First-principles data

| Formula | Symmetry | Theory | Bulk modulus [GPa] | experimental value |
|---|---|---|---|---|
| LiBeSb | F$\bar{4}$3m | r2SCAN | 58 | - |
| Ti$_3$B$_4$Bi$_2$ | Immm | r2SCAN+rVV10 | 76 | - |
| MoCoB | Pnma | r2SCAN | 329 | - |
| Cs2Sc18S21 | P-62m | r2SCAN+rVV10 | 75 | - |
| KNb3O8 | Cmcm | r2SCAN | 68 | - |
| LiGdMg$_2$Mo$_6$O$_{16}$ | P3m1 | r2SCAN+U | 147 | - |
| LiNb12C9S6 | P-31m | r2SCAN | 105 | - |
| CsSc4Zr2N7 | R-3m | r2SCAN | 168 | - |
| TiO2 | P321 | PBEsol | 214 | TiO2 (rutile, P42/mnm): bulk modulus 222 GPa (298 K) |
| CdSnAs2 | Pbam | r2SCAN+rVV10 | 33 | - |
| LaNiIn$_4$ | Cmcm | r2SCAN | 72 | - |
| Co$_3$Ni$_5$ | P$\bar{6}$m2 | r2SCAN | 224 | - |
| hexagonal caesium cadmium chloride | - | r2SCAN+rVV10 | 30 | - |
| Hf$_3$Zr$_2$Hg$_2$C$_2$N$_2$ | R$\bar{3}$m | PBEsol | 169 | - |
| CaCu$_3$O$_4$ | Pm$\bar{3}$n | r2SCAN+U+rVV10 | 172 | - |
| ilmenite-type NiMnO3 | R-3 | r2SCAN+U | 206 | - |
| AgSc(CO3)2 | P63/m | r2SCAN | 79 | - |
| AlSi$_2$S | P$\bar{3}$m1 | r2SCAN | 36 | - |
| Hf$_4$O$_2$N$_3$ | R$\bar{3}$m | r2SCAN | 119 | - |
| Sr$_2$Bi$_2$O$_4$Se | I4/mmm | r2SCAN+rVV10 | 44 | - |
| TmAgSe$_2$ | P2$_1$2$_1$2$_1$ | r2SCAN | 60 | - |
| IrPt$_{20}$Cu$_7$Au$_4$ | P4/mmm | r2SCAN | 231 | - |
| Ba2SiTe2S2 | P21/m | r2SCAN+rVV10 | 32 | - |
| Y5Ge4 | Cmce | r2SCAN | 75 | - |
| Ta$_2$FeGe$_6$ | Immm | r2SCAN | 137 | - |
| YPd$_2$Si | Pnma | PBEsol | 142 | - |
| Sc6WO12 | R-3 | r2SCAN+rVV10 | 185 | - |
| NaTa$_4$Ni$_{20}$Cu$_4$Te$_4$ | I4/mmm | r2SCAN+rVV10 | 76 | - |
| OsIrSiP$_7$ | P1 | r2SCAN | 167 | - |
| Ti4Co7Ge | P-3m1 | r2SCAN | 175 | - |
| AgNiO2 | C2/m | r2SCAN | 159 | - |
| Bi$_2$Se$_2$S | R$\bar{3}$m | r2SCAN | 23 | - |